Computed values

Ca3Zn2Si4 (C2/m) by DFT-r2SCAN => Zn 3d PDOS per atom integrated over occupied states 9.9, normalized first moment of the occupied Zn 3d projected density of states about E_F -7.97 eV, Si 3p PDOS per atom integrated over occupied states 3.8, normalized first moment of the occupied Si 3p projected density of states about E_F -3.06 eV